Simulation summary

With r2SCAN with HSE06 band edges, we obtain for the Pd_Si defect in α-Si3N4 (P31c) (substituting at Wyckoff site 6c with 4 N around it at a mean 1.74 Å, best-case growth environment for doping, Pd at -0.28 eV and Si at -1.6 eV versus their elemental reservoirs) (remark: not checked against measurements) a formation energy with Fermi level at valence band top (charge +2) of 5.78 eV, a formation energy with Fermi level at valence band top (charge +1) of 6.02 eV, a formation energy with Fermi level at valence band top (charge 0) of 7.20 eV, a formation energy with Fermi level at valence band top (charge -1) of 9.42 eV, a formation energy with Fermi level at valence band top (charge -2) of 12.90 eV and a formation energy with Fermi level in mid gap of 6.35 eV.